First-principles data

According to BLYP, cubic Ba2ZnTeO6 (Fm-3m) (+2% biaxial strain in (001), no Poisson relaxation) (remark: doubtful) has a hole mass (harmonic mean over directions) of 1.292 m_e.

At the LDA level, tetragonal InAl2N2As (I-4m2) shows a density of 4.943 g/cm³, a mean distance to the nearest neighbour of 2.059 Å, a lattice constant a of 3.464 Å, a lattice constant c of 15.21 Å and a mean distance from the In site to its 4 nearest neighbours of 2.155 Å.

According to r²SCAN, trigonal ScGe2SbS5 (P3m1) has a hole mass (harmonic mean over directions) of 0.854 m_e.

At the PET-OMat-S (machine-learned potential) level, monoclinic In2Ge2O7 (under uniaxial strain of +1% in the [001] direction, other dimensions fixed) (remark: without LO-TO splitting) shows a top optical phonon of 944 cm⁻¹.